First-principles data

ordered Na0.5Li0.5S (space group I-4m2, No. 119) by BLYP (remark: doubtful: it includes the strain energy of another functional's geometry) => E_mix (ref. LiS and NaS, both I4/mmm) 52.62 meV atom⁻¹